## gas-phase addition MoO2(acac)2 + N2H4 -> MoO(NH2NH)(acac)2(OH), where acac is acetylacetonate, acac: acetylacetonate
ωB97X-D3(BJ) results
H-N distance (broken bond, in the product): 4.20 Å
H-N Mayer bond order (broken bond, in the product): 0.00
Mo-N distance (new bond in the product): 2.04 Å
Mo-N Mayer bond order (new bond in the product): 1.70
H-O distance (new bond in the product): 0.97 Å
H-O Mayer bond order (new bond in the product): 0.94

## the product complex of the gas-phase silylation Ru(Me-amd)2(CO)2 + SiH2Cl2 → Ru(Me-amd)(SiHCl2)(CO)2 + HMe-amd, singlet; HMe-amd: N,N'-dimethylacetamidine, Me-amd: N,N'-dimethylacetamidinate
ωB97X-D3(BJ) results
H-N distance (bond that the reaction forms): 1.01 Å
H-N Mayer bond order (bond that the reaction forms): 0.92

## reactant complex of the gas-phase reaction Zr(N(CH3)2)4 + C6H5OH → Zr(OC6H5)(N(CH3)2)3 + HN(CH3)2, singlet; second reactant: a molecular model of a phenolic hydroxyl; surface modeled: an oxidised carbon mask, or a resist
ωB97X-D3(BJ) results
H-N distance (bond that the reaction forms): 1.79 Å
H-N Mayer bond order (bond that the reaction forms): 0.08

## reactant complex of the gas-phase protolysis Co(Me-amd)2 + HCOOH → Co(Me-amd)(HCOO) + HMe-amd, quartet; HMe-amd: N,N'-dimethylacetamidine, Me-amd: N,N'-dimethylacetamidinate
ωB97X-D3(BJ) results
H-N distance (bond that the reaction forms): 1.73 Å
H-N Mayer bond order (bond that the reaction forms): 0.08

## transition state at which SiH2Cl2 silylates Hf(N(CH3)2)4 in the gas phase, yielding Hf(N(CH3)2)3(SiHCl2) + HN(CH3)2, step 1 of 2 along the singlet reaction coordinate
ωB97X-D3(BJ) results
H-N distance (bond that the reaction forms): 1.31 Å
H-N Mayer bond order (bond that the reaction forms): 0.32

## the product complex of the gas-phase protolysis Hf(N(CH3)2)3Cp + HI → Hf(N(CH3)2)2CpI + HN(CH3)2, singlet
ωB97X-D3(BJ) results
H-N distance (bond that the reaction forms): 1.02 Å
H-N Mayer bond order (bond that the reaction forms): 0.93

## gas-phase addition pathway from Nb((CH3)3CN)(N(CH3)2)3 + N2H4 to Nb((CH3)3CNH)(N(CH3)2)3(NH2NH)
ωB97X-D3(BJ) results
H-N distance (broken bond, in the product): 2.31 Å
H-N Mayer bond order (broken bond, in the product): 0.00
Nb-N distance (new bond in the product): 2.09 Å
Nb-N Mayer bond order (new bond in the product): 1.32
H-N distance (new bond in the product): 1.01 Å
H-N Mayer bond order (new bond in the product): 0.93

## reactant complex of the gas-phase protolysis Nb((CH3)3CN)(N(CH3)2)3 + (CH3)3CNH2 → Nb((CH3)3CNH)((CH3)3CN)(N(CH3)2)2 + HN(CH3)2, spin singlet
ωB97X-D3(BJ) results
H-N distance (bond that the reaction forms): 2.56 Å
H-N Mayer bond order (bond that the reaction forms): 0.00